- Ni adatom on free-standing monolayer h-BN: HSE06 (remark: such sites, shapes and spins missed their lab check) net spin magnetic moment (q = +1) 1 Bohr magnetons, nearest-neighbor Ni–N distance in charge state +1 2.12 angstrom, Bader charge of the Ni atom in charge state +1 0.73 e, net spin magnetic moment (q = 0) 2 Bohr magnetons, nearest-neighbor Ni–N distance in charge state 0 2.28 angstrom, Bader charge of the Ni atom in charge state 0 0.02 e
- OH⁻ pathway for Si–O cleavage of the SiO_xN_y model cluster Si(NH<sub>2</sub>)(OH)<sub>2</sub>-OSiH<sub>3</sub> in water, 3 additional explicit H₂O, etchant at 1 mol L⁻¹, associative reaction path: ωB97M-V/SMD//B3LYP-D4 (remark: this method missed its lab check) gas-phase electronic contribution to ΔG‡ at 25 °C 41.9 kJ/mol, continuum solvation contribution to ΔG‡ at 25 °C 12.1 kJ/mol, ZPE correction to the activation free energy at 25 °C -8.4 kJ/mol, thermal enthalpy part of the Gibbs energy barrier at 25 °C 0.6 kJ/mol, ΔG‡ − ΔH‡ at 25 °C (entropic term, −TΔS‡) -2.5 kJ/mol
- NiCuSb<sub>2</sub> (P-3m1): r2SCAN + SOC + Boltzmann transport (remark: the same calculation in r2SCAN missed its lab check) λ<sub>a</sub> at 295 K, electron mean free path from (ρλ)_a/ρ<sub>ph</sub>,a 13.1 nm, electron mean free path in the c direction at 295 K, as the ρλ product over the electron-phonon resistivity 11.5 nm, λ<sub>e</sub> along a (current-weighted, T = 295 K) 14.0 nm, current-weighted average electronic mean free path in the c direction at 295 K 12.9 nm
- ethylenediamine-assisted Si–O hydrolysis step in the aqueous etching of SiO<sub>2</sub> (modeled by the Si(OSiH<sub>3</sub>)<sub>2</sub>F-OSiH<sub>3</sub> cluster), 3 additional explicit H₂O, etchant at 1 mol L⁻¹, associative reaction path: r2SCAN-D4/SMD//B3LYP-D4 (remark: this method missed its lab check) free energy of the pre-reaction complex with respect to the isolated reactants at 25 °C 34.2 kJ/mol, Gibbs free energy difference ΔG at 25 °C of transition state 1 (Si-O formation accompanied by H transfer) with respect to the sum of the isolated reactants 41.3 kJ/mol, relative free energy ΔG of the adduct IM1 at 25 °C (separated reactants taken as zero) -11.0 kJ/mol, ΔG of the second intermediate vs. separated reactants (adduct, 25 °C) 6.4 kJ/mol, Gibbs free energy of TS3 (Si-O bond cleavage) relative to the separated reactants at 25 °C 24.0 kJ/mol, ΔG<sub>PC</sub> relative to isolated reactants (T = 25 °C) -2.1 kJ/mol
- amorphous In-Zn-O with In:Zn = 1:3, O atom (bonded to 4 Zn; 2.80 Å from the defect) at an O vacancy (charge 0; the missing O was bonded to 1 In and 3 Zn; nearest metals Zn at 1.7 Å, In at 1.9 Å, Zn at 2.1 Å, Zn at 2.4 Å and Zn at 3.2 Å): LAK on r2SCAN geometries (remark: such values missed their lab check; a learned potential made the glass; it may ionize in a larger cell) C_Q(¹⁷O) -3.62 MHz
- Mo<sub>5</sub>Si<sub>3</sub> (I4/mcm), N substituting for Mo in an off-center position, Mo on Wyckoff site 16k: RPBE (remark: not checked against measurements) formation energy relative to the most stable N site in the extreme Mo-rich limit, where a native defect has zero formation energy 1.85 eV, formation energy relative to the most stable N site in the extreme Si-rich limit, where a native defect has zero formation energy 0.87 eV, formation energy relative to the most stable N site, at the midpoint of the chemical potential range 1.01 eV
- parallel-aligned MoS<sub>2</sub> bilayer undergoing in-plane interlayer translation from AbA BcB to AbA CaC registry, -1% in-plane biaxial strain, sites labeled bottom to top, uppercase for anions and lowercase for cations: rev-vdW-DF2 (remark: not checked against measurements; sensitive to the choice of valence shells) E<sub>b</sub> 22.61 meV Å⁻², sliding activation barrier E<sub>a</sub> 15.57 meV per unit cell, E<sub>barrier</sub>/A for interlayer sliding 1.833 meV Å⁻², critical shear stress for interlayer sliding 514 MPa
- SiHMe3 adsorbed on Ru(0001), with a quarter layer of O in hcp hollows (2×2), coverage 0.99 per nm², intact: rev-vdW-DF2 (remark: at best metastable, as a reacted form is lower in r2SCAN+rVV10) minimum H-Ru distance between adsorbate H and surface Ru 1.77 angstrom